Computed values

When (Li, Y)-codoped w-ZnO with Li on 4.17% and Y on 4.17% of cation sites (stress-free, one quasi-random Zn44Li2Y2O48 cell) is calculated with r²SCAN+rVV10, the mean bond length of Zn is 1.967 Å, the mean bond length of Li is 1.977 Å and the mean bond length of Y is 2.135 Å.
When anatase TiO2 with 1 Zn for Ti and 1 interstitial Zn in 16 formula units (lowest arrangement found, stress-free, space group Pmm2) is calculated with r²SCAN+rVV10 (remark: not checked against measurements; functionals give different space groups), the mean bond length of Zn is 2.018 Å, the shortest bond of Zn is 1.983 Å, the effective coordination number of Zn is 5.1, the mean bond length of Ti is 1.946 Å, the shortest bond of Ti is 1.842 Å and the effective coordination number of Ti is 5.8.